According to r²SCAN+rVV10, WSiSe₄ [No. 29] has a computed least direct gap of 1.67 eV.
At the symmetry alone (an inversion centre) level, ilmenite silver bismuthate shows a mean spin splitting at the Fermi level in r2SCAN of 0.000 meV.
According to r2SCAN meta-GGA, Zr₃TiN₄ [No. 166] has a formation energy of -1.90 eV per atom.
According to r²SCAN+rVV10, averaged at 300 K, ZnSiSbAs [Cc] has a mean hole mass of 0.26 mₑ.
At the HSE06 hybrid DFT level, LiRaF3 [P63/mmc] shows a computed band gap of 9.35 eV.
According to r2SCAN meta-GGA, Ta₆BeSn₂ [No. 189] has a density of 13.71 g/cm³, an energy above competing phases of 13 meV/atom, a cohesive energy of 6.50 eV/atom and a states at Fermi level of 0.29 per eV per atom.
According to optB86b-vdW, RbHgSb [P63/mmc] has a volume of 36.7 Å³ per atom.
According to r2SCAN meta-GGA, PbHfO₃ (lead hafnium oxide) [No. 46] has a density of 10.16 g/cm³, an energy above competing phases of 20 meV/atom and a cohesive energy of 6.30 eV/atom.